Calculations on SiH2(NHtBu)2 adsorbed on Ru(0001), with a quarter layer of O in hcp hollows (2×2) (coverage 0.57 × 10¹⁴ cm⁻², molecular state) with r2SCAN+rVV10 (remark: at best metastable, as a reacted form is lower in r2SCAN+rVV10) yield a length of the shortest adsorbate-to-surface H-Ru bond of 1.75 Å, a smallest H-acceptor separation among adsorbate-donated N-H···O hydrogen bonds of 1.98 Å, a maximum adsorption-induced Si–H bond length change of 0.106 Å, a maximum adsorption-induced Si–N bond length change of -0.035 Å and a maximum adsorption-induced C–N bond length change of 0.016 Å.